Simulation summary

Within r2SCAN ΔSCF on r2SCAN+rVV10 geometries, a C atom (in CF2; bonded to 2 F, and to F and Si of the surface) of reacted CF2 (turned into CF3 (with F from the slab, on Si)) on F-terminated α-cristobalite SiO₂(101) (4.9 F/nm²) (coverage 0.61 per nm²) (remark: its lab check passed, but had no case like this; other products may be lower) is found to have a C 1s binding energy (referenced to the vacuum level of the adsorbate-free surface, calibrated to one measured line) of 297.59 eV.
the reaction Rh(C2H4)2(acac)* → Rh(CH3C(O)CHC(CH2)O)(C2H4)2* + H* on Rh(211) precovered with 5.6 Al per nm² (1.78 nm² cell, acac: acetylacetonate) was studied in r2SCAN+rVV10//rev-vdW-DF2 (remark: the same calculation in rev-vdW-DF2 missed its lab check on clean surfaces' barriers; the slab's lower magnetic state isn't used), where its transition-state energy relative to the gas-phase reactant equals -2.95 eV.
IrF₆ on B/Ir(111) at an B precoverage of 21.3 atoms/nm² (1.03 nm² cell) was studied in rev-vdW-DF2 (remark: the surface itself rearranges; an adsorbed state may be short-lived; the search may have missed a lower arrangement of the layer), where its net QTAIM charge on the adsorbate equals -2.13 e, its work function shift upon adsorption equals 1.59 eV and its highest unscaled harmonic adsorbate frequency ω_max equals 649 cm^-1.
Within HSE06-D3(BJ)//r2SCAN+rVV10, the reaction SbH3(g) → SbH2* + H* (dissociative adsorption; SbH2 goes to the In atom and H to the P atom) at two bonded surface atoms (bare In and bare P) on bare InP (110) surface (1.47 nm² cell) (remark: not checked against measurements) is found to have a reactant adsorption energy (negative if bound) of -0.86 eV and a reaction energy ΔEr with respect to the isolated reactants of -1.43 eV.